| Crystal | Symmetry | Functional | Volume [Å³ per atom] |
|---|---|---|---|
| Hf-Ta-Mo compound HfTaMo6 | Amm2 | DFT (r2SCAN) | 16.4 |
| Cl2Cu2O6SrTe2 | P2_1 | DFT (r2SCAN) | 16.7 |